Computed values

At the HISS level, interstitial-type O defect near the interface of a monoclinic HfO2(001) layer on non-crystalline SiO2 (2.1 Å into the monoclinic HfO2 from interface 1, bonded to 1 O at charge +2, bonded to 1 Hf + 2 Si at charge -2) (remark: one site in one model; shallow levels aren't counted; includes a wider rearrangement of the stack; the defect moves or rebonds away from this site; its depth differs with its charge) shows a favored charge state at E_F = E_V of monoclinic HfO2 of 2 e and a defect charge state favoured when the Fermi level sits at the conduction-band minimum of m-HfO2 of -2 e.